Within r2SCAN+rVV10, Re(0001) [P63/mmc] on a GeTe(11-20) [R3m] substrate is found to have a shortest interatomic distance across the interface of 2.45 Å and a dipole potential step across the interface of 0.45 eV.
Nb(110) in contact with corundum-structured Al2O3(0001) was studied in r2SCAN+rVV10 (remark: this method failed a lab check: a work of adhesion's change between two substrates), where its work of separation (WoS) equals 1.74 J/m2, its metal–substrate work of adhesion Wa (not exceeding 2σ_metal) equals 1.74 J/m2 and its wetting angle θ equals 107 deg.
BeTe(001) covered by Y was studied in r2SCAN, where its interfacial energy per unit area (γ_int) equals -1.54 J/m2.
Within r2SCAN+rVV10, MgO(100) [Fm-3m] on a RuAl(100) [Pm-3m] substrate (remark: this method missed its lab check) is found to have a static relative permittivity of the film normal to the interface of 9.85.
Within r2SCAN, RhGe on Si(111) is found to have an interfacial energy per unit area (γ_int) of -0.14 J/m2.
Within r2SCAN+rVV10 with HSE06 band edges, the Ga2AsP(112) [P-4m2] [zincblende (110)]/LaRhO3(100) [Pnma] heterojunction is found to have a VBO (film relative to the substrate) of 0.65 eV and a CBO (film relative to the substrate) of 0.26 eV.
the Sr2NI(0001) [R-3m]/CaSb2O6(10-11) [P-31m] heterojunction was studied in r2SCAN+rVV10 with HSE06 band edges, where its VBO (film relative to the substrate) equals 2.39 eV and its CBO (film relative to the substrate) equals 0.39 eV.
the a-B0.5Si0.5N1.17/SiGe heterojunction was studied in dielectric-dependent PBE0 (remark: a learned potential made the glass; this method failed its lab check), where its calculated band-gap energy of the gate insulator equals 5.280 eV.
Pnma HfSi(210) on Pnma Sr2Sn(100) was studied in r2SCAN+rVV10, where its shortest interatomic distance across the interface equals 2.92 Å and its dipole potential step across the interface equals 2.05 eV.
Within r2SCAN+rVV10, P4/mmm FeNi(101) on Pnma Fe3C(010) is found to have a work of interfacial separation of 4.60 J/m2, a shortest interatomic distance across the interface of 2.36 Å and a Φ(film) − Φ(substrate) of 0.41 eV.
CdZnTe2(001) covered by Ta3B4 was studied in r2SCAN with HSE06 band edges (remark: this method failed its lab check), where its barrier height ΦBn equals 0.93 eV and its barrier height ΦBp equals 0.55 eV.
CdZnTe2(001) covered by Zr5Si3 was studied in r2SCAN with HSE06 band edges (remark: this method failed a lab check: a barrier's change between two contacts on one III–V crystal; this method failed a lab check: a barrier's change between two nitrides or other such compounds on Si or Ge), where its barrier height ΦBn equals 0.74 eV and its barrier height ΦBp equals 0.74 eV.
Within HSE06 with r2SCAN's spin-orbit shift, monolayer Mo0.25W0.75Te2 stacked on monolayer GaSe is found to have a calculated Eg(bottom layer) of 2.983 eV and a calculated Eg(top layer) of 1.223 eV.
Within r2SCAN+rVV10, PrB6(111) [Pm-3m] on an InN(10-10) [P63mc] substrate is found to have a shortest interatomic distance across the interface of 1.46 Å and a dipole potential step across the interface of -0.42 eV.
Within r2SCAN with HSE06 band edges, Si(111) covered by YSi, with interfacial In (remark: this method failed its lab check) is found to have a barrier height ΦBn of 0.53 eV and a barrier height ΦBp of 0.59 eV.
Within HSE06 with spin–orbit coupling, the interface of ZnTe with ZnS0.125Te0.875 on a (001) ZnTe substrate is found to have a CBO (second layer relative to the first layer) of -0.180 eV, a VBO (first layer relative to the second layer) of 0.025 eV, a calculated Eg(first layer) of 1.989 eV and a calculated Eg(second layer) of 1.834 eV.